Calculated properties

compound	space group	case	theory	result
Y2SeO6	P212121	-	r2SCAN	net magnetic moment μ 0.00 μ_B/atom
Ti2Al3	P4/m	-	r2SCAN	compression modulus 119 GPa
Mo2O4(P2O7)	Pnma	(101) facet	r2SCAN+U	ionization potential 8.45 eV
Zr3Zn2O	P4132	-	r2SCAN, from the optical spectrum	intraband plasma energy ħω_p 2.36 eV
h-YInO3	-	-	r2SCAN	mean sound velocity (Debye average) 3.67 km s⁻¹; maximum speed of sound in any direction 6.73 km s⁻¹; minimum acoustic velocity v_min over all propagation directions 3.03 km s⁻¹; longitudinal acoustic impedance of the polycrystalline aggregate 38.2 MRayl; amorphous limit of the lattice thermal conductivity at 300 K from the Cahill model 1.05 W/(m·K)
Mo9NiSi6	I-42m	-	r2SCAN+rVV10, from the optical spectrum	intraband plasma energy ħω_p 2.21 eV
Rb2Mg2Si2O7(20-21) surface	P-31m	-	r2SCAN	surface energy σ 0.67 J/m^2
Mg2ZnS3	Cmc21	-	r2SCAN+rVV10	heat of formation -1.42 eV atom⁻¹
NaBi2FeO6(10-14) surface	R3	-	r2SCAN+U	surface energy σ 0.74 J/m^2
YScSe3	Pnma	-	a fit to the RPA's screening (on r2SCAN's bands)	screening wave vector 1.26 Å⁻¹
Ca3SbN	Pm-3m	-	r2SCAN+rVV10	r2SCAN-BTE phonon thermal conductivity at 300 K, maximised over all directions 7.04 W/(m·K)
Ag2CdSiSe2S2	C2	-	r2SCAN	net magnetic moment μ 0.00 μ_B/atom
reidite (ZrSiO4)	I41/a	-	the Bethe-Salpeter equation (on r2SCAN's bands)	Bethe-Salpeter binding energy Eb of the first singlet exciton 0.978 eV; singlet–triplet exchange splitting of the lowest exciton 120.7 meV; first bright exciton's oscillator strength in its most strongly absorbed polarisation 2.9 per nm³; total oscillator strength per unit volume of the lowest-energy bright exciton 1.92 per nm³; energy spacing from the lowest singlet exciton (S1) to the first nondark one 0.000 meV; first bright exciton energy above S1 0.000 meV
alpha-La2S3	-	-	AMSET without the carriers' screening of phonons (r2SCAN's bands fitted to HSE06's, with spin-orbit coupling)	AMSET hole drift mobility at T = 900 K 2 cm²/(V s); AMSET power factor S²σ at optimal hole doping at 900 K 4.3 μW/(cm K²); S (AMSET, p = 10¹⁹ cm⁻³, T = 900 K) 523 μV/K; peak p-type ZT at 900 K with an assumed lattice thermal conductivity 0.32; AMSET hole mobility along the second-best axis at 900 K 2 cm²/(V s); intrinsic hole–polar-phonon scattering rate at 900 K 662.0 per ps
InGaSe3	P61	-	HISS	calculated HISS band gap 2.67 eV; offset of the lowest direct gap above the band gap calculated with HISS 0.00 eV
LiSc4O5	I4/m	-	isotropic Eliashberg theory in r2SCAN	isotropic Migdal–Eliashberg critical temperature 1.8 K